the sodium manganese arsenide NaMnAs (P4/nmm) (temperature: 600 K) was studied in r²SCAN, where its median group velocity v_g of the heat carriers in the most thermally resistive direction equals 1.5 km/s and its median lifetime of heat-carrying phonons along the direction of lowest thermal conductivity equals 5.7 ps.
Ga2S3 (Cm) (at 300 K) was studied in r2SCAN+rVV10, where its median group velocity v_g of the heat carriers in the most thermally resistive direction equals 1.5 km/s and its median lifetime of heat-carrying phonons along the direction of lowest thermal conductivity equals 50 ps.
Within r2SCAN+rVV10, alpha-PtO2 (P-3m1) (at 600 K) is found to have a median group velocity v_g of the heat carriers in the most thermally resistive direction of 0.87 km/s and a median lifetime of heat-carrying phonons along the direction of lowest thermal conductivity of 27 ps.
the strontium niobium oxide SrNb₄O₆ (P4/mmm) (temperature: 600 K) was studied in r²SCAN, where its median group velocity v_g of the heat carriers in the most thermally resistive direction equals 1.8 km/s and its median lifetime of heat-carrying phonons along the direction of lowest thermal conductivity equals 2.0 ps.
Within r²SCAN, Ca5Ge2P6 (Pbam) (at 300 K) is found to have a v_median of heat carriers along the axis of largest κ of 2.1 km/s and a median lifetime of phonons carrying heat along the best-conducting direction of 5.1 ps.
Within r²SCAN, Ba₃InCl₃F₆ (P6₃/m) (temperature: 300 K) is found to have a median group velocity v_g of the heat carriers in the most thermally resistive direction of 1.5 km/s and a median lifetime of heat-carrying phonons along the direction of lowest thermal conductivity of 11 ps.
stibioclaudetite (SbAsO3) (P21/c) (at 300 K) was studied in r2SCAN+rVV10, where its v_median of heat carriers along the axis of largest κ equals 1.5 km/s and its median lifetime of phonons carrying heat along the best-conducting direction equals 9.0 ps.
manganese(II) metaphosphate (C2/c) (temperature: 600 K) was studied in r2SCAN+U, where its v_median of heat carriers along the axis of largest κ equals 2.6 km/s and its median lifetime of phonons carrying heat along the best-conducting direction equals 0.47 ps.
CsTmSiS₄ (P2₁2₁2₁) (temperature: 600 K) was studied in r2SCAN+rVV10, where its median group velocity v_g of the heat carriers in the most thermally resistive direction equals 1.3 km/s and its median lifetime of heat-carrying phonons along the direction of lowest thermal conductivity equals 6.6 ps.
Within r²SCAN, Sc₄SbN₃ (P6₃/mmc) (temperature: 600 K) is found to have a v_median of heat carriers along the axis of largest κ of 2.2 km/s and a median lifetime of phonons carrying heat along the best-conducting direction of 1.9 ps.
Within r²SCAN, the copper niobium oxide Cu₃Nb₂O₈ (P1̄) (temperature: 600 K) is found to have a median group velocity v_g of the heat carriers in the most thermally resistive direction of 1.7 km/s and a median lifetime of heat-carrying phonons along the direction of lowest thermal conductivity of 5.6 ps.
Cu2CoO3 (Pmmn) (at 600 K) was studied in r2SCAN+U, where its v_median of heat carriers along the axis of largest κ equals 2.6 km/s and its median lifetime of phonons carrying heat along the best-conducting direction equals 2.4 ps.
Within r2SCAN+rVV10, the tungsten molybdenum sulfide WMoS₄ (P3̄m1) (temperature: 300 K) is found to have a v_median of heat carriers along the axis of largest κ of 2.7 km/s and a median lifetime of phonons carrying heat along the best-conducting direction of 62 ps.
Within r²SCAN, hexagonal magnesium diboride (temperature: 600 K) is found to have a median group velocity v_g of the heat carriers in the most thermally resistive direction of 4.8 km/s and a median lifetime of heat-carrying phonons along the direction of lowest thermal conductivity of 4.7 ps.
CaHBr (P4/nmm) (at 600 K) was studied in r2SCAN+rVV10, where its median group velocity v_g of the heat carriers in the most thermally resistive direction equals 1.1 km/s and its median lifetime of heat-carrying phonons along the direction of lowest thermal conductivity equals 2.6 ps.
Within r2SCAN+U, low-temperature 2H-barium manganese trioxide (temperature: 600 K) is found to have a v_median of heat carriers along the axis of largest κ of 7.3 km/s and a median lifetime of phonons carrying heat along the best-conducting direction of 1.5 ps.